Calculated properties

Compound & Symmetry & Case & Functional & Remark & Result \\
\hline
diamond (carbon) & - & Mn at an interstitial site, charge +1, no free-carrier scattering & PBEsol (partly with r2SCAN force constants) + T-matrix and Boltzmann transport & the same calculation in r2SCAN missed its lab check on dopants that give free carriers; from a small supercell, whose images affect the defect strongly; rough, as a distortion around the defect is nearly unstable & lattice thermal conductivity (LTC) with 1 × 10^17 defects/cm^3 at room temperature 2270 W/(m·K); κ$_{lat}$(300 K) at a defect concentration of 1×10¹⁸ cm⁻³ 2000 W/(m·K); lattice thermal conductivity at room temperature for a defect concentration of 1 × 10¹⁹ cm⁻³ 1120 W/(m·K); κ$_L$ at room temperature with 1 × 10²⁰ defects/cm³ 329 W/(m·K) \\
argutite (germanium dioxide) & - & F substitutional on O, charge +1, no free-carrier scattering, averaged over directions & HSE06 (partly with r2SCAN force constants) + T-matrix and Boltzmann transport & the same calculation in r2SCAN missed its lab check on dopants that give free carriers; the defect's scattering is probably a little low & lattice thermal conductivity (LTC) with 1 × 10^17 defects/cm^3 at room temperature 52.5 W/(m·K); κ$_{lat}$(300 K) at a defect concentration of 1×10¹⁸ cm⁻³ 52.4 W/(m·K); lattice thermal conductivity at room temperature for a defect concentration of 1 × 10¹⁹ cm⁻³ 51.9 W/(m·K); κ$_L$ at room temperature with 1 × 10²⁰ defects/cm³ 48.0 W/(m·K); 300 K lattice thermal conductivity at a defect density of 1E21 cm-3 32.1 W/(m·K) \\
β-silicon nitride & - & Ca substitutional on Si, charge -2, no free-carrier scattering, 1e20 defects/cm³ & HSE06 (partly with r2SCAN force constants) + T-matrix and Boltzmann transport & the same calculation in r2SCAN missed its lab check on dopants that give free carriers; the defect's scattering is probably a little low; this method makes the pure crystal's conductivity far too high & phonon thermal conductivity normal to the c-axis at room temperature 45.1 W/(m·K); c-axis lattice thermal conductivity κ$_L$ at room temperature 79.6 W/(m·K) \\
corundum-type gallium oxide & - & In substitutional on Ga, neutral, averaged over directions & PBEsol (partly with r2SCAN force constants) + T-matrix and Boltzmann transport & the same calculation in r2SCAN missed its lab check & lattice thermal conductivity (LTC) with 1 × 10^17 defects/cm^3 at room temperature 15.3 W/(m·K); κ$_{lat}$(300 K) at a defect concentration of 1×10¹⁸ cm⁻³ 15.2 W/(m·K); lattice thermal conductivity at room temperature for a defect concentration of 1 × 10¹⁹ cm⁻³ 15.2 W/(m·K); κ$_L$ at room temperature with 1 × 10²⁰ defects/cm³ 14.5 W/(m·K); 300 K lattice thermal conductivity at a defect density of 1E21 cm-3 11.3 W/(m·K) \\
BN & F-43m & O on N's site, charge +1, no free-carrier scattering, 1e20 defects/cm³ & HSE06 (partly with r2SCAN force constants) + T-matrix and Boltzmann transport & the same calculation in r2SCAN missed its lab check on dopants that give free carriers; the defect's scattering is probably a little low & phonon thermal conductivity at room temperature with defect-induced force-constant changes but no mass difference 741 W/(m·K) \\
indium phosphide (InP) & - & Fe substitutional on In, neutral, 5 unpaired electrons, 1e20 defects/cm³ & r2SCAN + T-matrix and Boltzmann transport & this method missed its lab check; leaves out scattering by the defect's spin or reorientation & LTC at room temperature with a 20 nm boundary MFP 4.00 W/(m·K); LTC at room temperature with a 100 nm boundary MFP 9.53 W/(m·K); LTC at room temperature with a 1000 nm boundary MFP 21.4 W/(m·K) \\
4H-silicon carbide & P6$_3$mc, hexagonal & Fe substitutional on Si, 4H polytype, hexagonal (h) Si site, charge +1, 1 unpaired electron, no free-carrier scattering, averaged over directions & r2SCAN + T-matrix and Boltzmann transport & this method missed its lab check on dopants that give free carriers; the defect's scattering is probably a little low; leaves out scattering by the defect's spin or reorientation & lattice thermal conductivity (LTC) with 1 × 10^17 defects/cm^3 at room temperature 428 W/(m·K); κ$_{lat}$(300 K) at a defect concentration of 1×10¹⁸ cm⁻³ 421 W/(m·K); lattice thermal conductivity at room temperature for a defect concentration of 1 × 10¹⁹ cm⁻³ 371 W/(m·K); κ$_L$ at room temperature with 1 × 10²⁰ defects/cm³ 234 W/(m·K); 300 K lattice thermal conductivity at a defect density of 1E21 cm-3 110 W/(m·K) \\
aluminum arsenide (AlAs) & - & Mg substitutional on Al, charge -1, no free-carrier scattering & PBEsol (partly with r2SCAN force constants) + T-matrix and Boltzmann transport & the same calculation in r2SCAN missed its lab check on dopants that give free carriers; the defect's scattering is probably a little low & lattice thermal conductivity (LTC) with 1 × 10^17 defects/cm^3 at room temperature 70.5 W/(m·K); κ$_{lat}$(300 K) at a defect concentration of 1×10¹⁸ cm⁻³ 69.9 W/(m·K); lattice thermal conductivity at room temperature for a defect concentration of 1 × 10¹⁹ cm⁻³ 64.8 W/(m·K); κ$_L$ at room temperature with 1 × 10²⁰ defects/cm³ 44.0 W/(m·K); 300 K lattice thermal conductivity at a defect density of 1E21 cm-3 18.9 W/(m·K) \\
monoclinic HfO2 & P21/c & Mg on Hf's site, charge -2, no free-carrier scattering, 1e20 defects/cm³, averaged over directions & PBEsol (partly with r2SCAN force constants) + T-matrix and Boltzmann transport & the same calculation in r2SCAN missed its lab check on dopants that give free carriers; the host's anharmonic force constants fit less well than usual & lattice thermal conductivity κ$_L$ at room temperature in the mass-only approximation for defect scattering 12.3 W/(m·K) \\
rhombohedral indium gallium zinc oxide (ZnInGaO$_4$) & R3m, rhombohedral & W substitutional on Zn, ordered model, charge +4, no free-carrier scattering, 1e20 defects/cm³ & PBEsol (partly with r2SCAN force constants) + T-matrix and Boltzmann transport & the same calculation in r2SCAN missed its lab check on dopants that give free carriers; the defect's scattering is probably a little low; the real, disordered material conducts heat much less well & phonon thermal conductivity normal to the c-axis at room temperature 15.2 W/(m·K); c-axis lattice thermal conductivity κ$_L$ at room temperature 12.5 W/(m·K) \\
zinc oxide (ZnO) & - & Sc substitutional on Zn, charge +1, no free-carrier scattering, averaged over directions & r2SCAN + T-matrix and Boltzmann transport & this method missed its lab check on dopants that give free carriers; the defect's scattering is probably a little low & lattice thermal conductivity (LTC) with 1 × 10^17 defects/cm^3 at room temperature 48.1 W/(m·K); κ$_{lat}$(300 K) at a defect concentration of 1×10¹⁸ cm⁻³ 48.0 W/(m·K); lattice thermal conductivity at room temperature for a defect concentration of 1 × 10¹⁹ cm⁻³ 47.1 W/(m·K); κ$_L$ at room temperature with 1 × 10²⁰ defects/cm³ 41.1 W/(m·K); 300 K lattice thermal conductivity at a defect density of 1E21 cm-3 23.9 W/(m·K) \\
zinc-blende Ge$_{0.5}$Si$_{0.5}$ & - & Mg substitutional on Ge, ordered model, charge -2, no free-carrier scattering, 1e20 defects/cm³ & HSE06 (partly with r2SCAN force constants) + T-matrix and Boltzmann transport & the same calculation in r2SCAN missed its lab check on dopants that give free carriers; the change in the bonds probably reaches beyond the atoms calculated; the real, disordered material conducts heat much less well & lattice thermal conductivity κ$_L$ at room temperature in the mass-only approximation for defect scattering 94.3 W/(m·K); phonon thermal conductivity at room temperature with defect-induced force-constant changes but no mass difference 52.4 W/(m·K) \\